β-indium monoselenide (P63/mmc, no. 194), Na incorporated on the In sublattice
functional: the study of a defect in DD-RSH-CAM (with r²SCAN+rVV10's lattice and size correction)
defect's donor level by DD-RSH-CAM, below the conduction-band bottom: 1.06 eV
defect's acceptor level by DD-RSH-CAM, above the valence-band top: 1.24 eV
defect's deepest level by DD-RSH-CAM, from the nearer band edge: 0.49 eV

BeB2C2 (Pmmn, no. 59)
functional: HSE06
calculated least direct gap: 1.68 eV